compound, space group, theory, remark, result
BaAuAl3, "Cmcm, orthorhombic", DFT-r2SCAN, -, elastic stiffness C44 45.3 GPa; elastic stiffness C55 52.4 GPa; elastic stiffness C66 51.3 GPa
Nb5Rh6Au, Immm, DFT-r2SCAN, -, ρλ along the worst axis 24.9 ×10⁻¹⁶ Ω m²
MnCo4Ga5, "P4/mmm, tetragonal", DFT-r2SCAN, "metallic, and in good metals electrons carry most of the heat", ratio of bulk to shear moduli (K/G) 2.03; longitudinal speed of sound 5.37 km s⁻¹; transverse speed of sound 2.93 km s⁻¹; Debye-averaged speed of sound 3.27 km s⁻¹; θ_Debye 424 K; minimum phonon thermal conductivity 1.2 W/(m·K)
Sr2Ru3O8, "C2/m, monoclinic", DFT-r2SCAN, -, elastic stiffness C11 161 GPa; elastic stiffness C12 75.5 GPa; elastic stiffness C13 91.4 GPa; elastic stiffness C22 227 GPa; elastic stiffness C23 127 GPa; elastic stiffness C33 200 GPa